Simulation summary

compound & space group & system & theory & result & experiment \\
\hline
Li$_{2}$SrGeS$_{4}$ & I$\bar{4}$2m, #121 & - & PBE & crystal density 2.94 g/cm^3; energy relative to competing phases -27 meV per atom; E$_{coh}$ per atom 3.86 eV atom⁻¹ & density = 3.027 g/cm³ (tetragonal, X-ray density) \\
UOTe & P4/nmm & - & r²SCAN & maximum magnetic moment on an individual atom 1.79 μB; saturation magnetization 0.38 T; energy by which FM order is favored over the best competing order 6 meV per magnetic atom & ordered moment = 2 μB (PbFCl type, for U) \\
Co$_{5}$S$_{4}$Br$_{2}$ & Pm, #6 & - & r2SCAN+rVV10 & crystal density 4.42 g/cm^3; energy relative to competing phases 91 meV per atom; E$_{coh}$ per atom 4.10 eV atom⁻¹; DOS at E$_{F}$ 0.26 per eV per atom & - \\
GdMg$_{2}$P$_{2}$ & P$\bar{3}$m1, #164 & - & r²SCAN & volume per atom 20.8 A^3/atom & - \\
BaLa$_{2}$O$_{4}$ & Cmcm, #63 & - & r²SCAN & compression modulus 99 GPa & - \\
CuNi(CN$_{2}$)$_{2}$ & P2$_{1}$/c, #14 & - & r2SCAN+rVV10 & largest altermagnetic splitting between spin-up and spin-down bands 0.35 eV; average altermagnetic spin splitting 0.082 eV; stabilization energy of the best altermagnetic state over the best non-altermagnetic state 9.0 meV per magnetic atom & - \\
MnZnSn$_{2}$As$_{4}$ & I$\bar{4}$, #82 & - & r²SCAN & crystal density 5.27 g/cm^3; energy relative to competing phases 20 meV per atom; E$_{coh}$ per atom 3.08 eV atom⁻¹ & - \\
zirconium(II) chloride & Pnma, #62 & - & HSEsol & net magnetization 0.00 Bohr magnetons per atom & - \\
CaRu$_{2}$O$_{6}$ & Imm2, #44 & - & r2SCAN+rVV10 & maximum magnetic moment on an individual atom 1.24 μB; saturation magnetization 0.00 T; energy by which FM order is favored over the best competing order -154.5 meV per magnetic atom & - \\
BaAgPdRuO$_{5}$ & Pmmm, #47 & - & r²SCAN & crystal density 7.26 g/cm^3; E$_{coh}$ per atom 4.44 eV atom⁻¹; DOS at E$_{F}$ 0.252 per eV per atom & - \\
MgB2C2 & P-3m1 & - & r²SCAN & volume per atom 7.4 A^3/atom & - \\
K4Sc3SbS8 & C2/m & - & HSE06 & theoretical lowest direct bandgap 2.42 eV & - \\
Ca$_{4}$NiO$_{5}$ & R$\bar{3}$m, #166 & transition: Néel & r2SCAN+U fit to orders & MFA antiferromagnetic transition temperature T_N by energy-mapping analysis 54 K; Curie-Weiss temperature from energy mapping 49 K; spin-wave bandwidth from exchange constants fitted to magnetic orderings 20 meV; spin-wave velocity v$_{sw}$ from exchange constants fitted to different magnetic orders 1.0 km/s & - \\
CdFeO2 & C2/m & - & r2SCAN+U & crystal density 7.11 g/cm^3; energy relative to competing phases 62 meV per atom; DOS at E$_{F}$ 0.01 per eV per atom & - \\
Cs2Te3 & Fmmm & - & PBE & crystal density 4.05 g/cm^3; energy relative to competing phases 62 meV per atom; E$_{coh}$ per atom 2.44 eV atom⁻¹ & - \\
SrW$_{2}$O$_{7}$ & I4/mmm, #139 & - & r²SCAN & net magnetization 0.00 Bohr magnetons per atom & - \\